pyrargyrite (silver thioantimonite) by r2SCAN -> wavenumber of the most intense Raman band 319 cm^-1, percentage of the total Raman spectral area in the strongest line 34, scattering efficiency of the most intense Raman band 4700 ×10⁻⁹ per cm per sr, Raman efficiency summed over all modes 14000 ×10⁻⁹ per cm per sr, average electronic contribution to the dielectric constant 7.90
Cu2InAlSe2S2 (P1) by r2SCAN -> wavenumber of the most intense Raman band 207 cm^-1, percentage of the total Raman spectral area in the strongest line 21, scattering efficiency of the most intense Raman band 3400 ×10⁻⁹ per cm per sr, Raman efficiency summed over all modes 16000 ×10⁻⁹ per cm per sr, average electronic contribution to the dielectric constant 7.66
CuAl2AsSe2 (I-4m2) by r2SCAN -> wavenumber of the most intense Raman band 163 cm^-1, percentage of the total Raman spectral area in the strongest line 55, scattering efficiency of the most intense Raman band 1900 ×10⁻⁹ per cm per sr, Raman efficiency summed over all modes 3400 ×10⁻⁹ per cm per sr, average electronic contribution to the dielectric constant 7.35
Ag2ZnAlF7 (Imma) by r2SCAN -> wavenumber of the most intense Raman band 215 cm^-1, percentage of the total Raman spectral area in the strongest line 32, scattering efficiency of the most intense Raman band 4.0 ×10⁻⁹ per cm per sr, Raman efficiency summed over all modes 13 ×10⁻⁹ per cm per sr, average electronic contribution to the dielectric constant 2.51